Simulation summary

Crystal, System, Method, Remark, Result
gaseous SeCl(NHtBu), name: (tert-butylamido)chloroselenium, ωB97X-D3(BJ), -, Hirshfeld charge on the Se atom 0.15 e; Hirshfeld charge on the Cl atom -0.18 e; Hirshfeld charge on the tert-butylamido ligand 0.02 e
gaseous SeMePh⁻, "doublet, in loosely held pieces, anion of: methyl(phenyl)selenium", ωB97X-D3(BJ), the ion is at best metastable, Hirshfeld charge on the Se atom -0.54 e; Hirshfeld spin population on the Se atom 0.00